Computed values

Task: estimate the hybrid DFT (HSE06) result for Sn<sub>Si</sub>-F<sub>O</sub> in quartz (silicon dioxide) (P3<sub>2</sub>21) (charge 0, spin 1/2, about C1 symmetry, nucleus: O with 1 Si at 1.59 Å and 1 Sn at 1.93 Å, 1.93 Å from the atom with the most spin).
Answer: ¹⁷O A-tensor eigenvalue of smallest magnitude -63.2 MHz, intermediate-magnitude principal value of the ¹⁷O hyperfine tensor -63.5 MHz, ¹⁷O A-tensor eigenvalue of largest magnitude -117 MHz and core spin-polarisation contribution to A<sub>iso</sub>(¹⁷O) 13.3 MHz

Task: estimate the hybrid DFT (HSE06) result for Si<sub>Hf</sub>-C<sub>O</sub> in baddeleyite-type hafnium dioxide (charge +1, spin 1/2, on the O site with 4 Hf at a mean 2.20 Å, about C1 symmetry, nucleus: O with 1 C at 1.44 Å and 3 Hf at 2.12 to 2.37 Å, 1.44 Å from the atom with the most spin) (remark: this charge is never the stable one).
Answer: ¹⁷O A-tensor eigenvalue of smallest magnitude 4.38 MHz, intermediate-magnitude principal value of the ¹⁷O hyperfine tensor 6.76 MHz, ¹⁷O A-tensor eigenvalue of largest magnitude -51.5 MHz and core spin-polarisation contribution to A<sub>iso</sub>(¹⁷O) 14.5 MHz

Q: What does hybrid DFT (HSE06) give for Vac<sub>Al</sub>-N<sub>O</sub> in α-aluminium oxide (R-3c) (charge -1, spin 1/2, about C1 symmetry, nucleus: O with 1 N at 1.42 Å and 2 Al at 1.92 to 2.00 Å, 1.42 Å from the atom with the most spin)?
A: The ¹⁷O A-tensor eigenvalue of smallest magnitude is 4.91 MHz, the intermediate-magnitude principal value of the ¹⁷O hyperfine tensor is 8.69 MHz, the ¹⁷O A-tensor eigenvalue of largest magnitude is -45.3 MHz and the core spin-polarisation contribution to A<sub>iso</sub>(¹⁷O) is 11.2 MHz.

Q: What does hybrid DFT (HSE06) give for Zn<sub>Ga</sub>-N<sub>O</sub> in IGZO (InGaZnO<sub>4</sub>) (P2/m) (Ga and Zn ordered in rows, charge +3, spin 1/2, on the O site with 1 Ga and 3 In at a mean 2.15 Å, about C1 symmetry, nucleus: O with 1 N at 1.35 Å and 3 Zn at 2.07 to 2.19 Å, 1.35 Å from the atom with the most spin)?
A: The ¹⁷O A-tensor eigenvalue of smallest magnitude is 7.37 MHz, the intermediate-magnitude principal value of the ¹⁷O hyperfine tensor is 9.70 MHz, the ¹⁷O A-tensor eigenvalue of largest magnitude is -59.1 MHz and the core spin-polarisation contribution to A<sub>iso</sub>(¹⁷O) is 16.5 MHz.